Formula, Case, Theory, Remark, Result
baddeleyite-type hafnium dioxide, "O–H complex (O_{i}–H_{i}), net spin 1 μB at charge 0 and 0 μB at charge -1", HSE06 hybrid DFT, one charge is never the lowest (negative U); such energies were too low in their lab check, vertical emission energy for radiative capture of an electron by the defect in charge state 0 2.35 eV; vertical optical transition energy for electron ionization at q = -1 5.53 eV
parallel bilayer of CdI2-type ZnBr2 on SnS2 sliding from AbC AbC to AbC BcA stacking, "sites lettered from the bottom, anions in capitals, strained to a common lattice", rev-vdW-DF2, not checked against measurements, lattice constant a 3.702 Å; change in the electrostatic potential step (top vacuum minus bottom vacuum) -34.4 mV; 2D ferroelectric polarization (half the magnitude of the out-of-plane dipole change per area on switching) 0.152 pC/m